Computed values

4H-silicon carbide (P63mc), (10-10) face, 8.0 Å thick hydrogen-passivated film by PET-OMat-S (machine-learned potential) => surface energy relative to the bulk and H2 molecules -0.166 J/m²
orthorhombic Al6As2InP5 (Imm2), neutral P_{As} center (next to 2 Al and 2 In), 28-atom supercell, referenced to the pure elements by DFT-PBEsol => formation energy -0.2 eV
K5Cl3Br2 (R-3m), (11-20) surface, 9.0 Å film by DFT-PBEsol => surface energy 0.3 J/m²
stishovite (SiO2) (P42/mnm), (110) surface, 8.9 Å film by HSE06@PBE => ionization potential 9.1 eV [lab value: SiO2 (amorphous): ionisation energy 9.4 eV]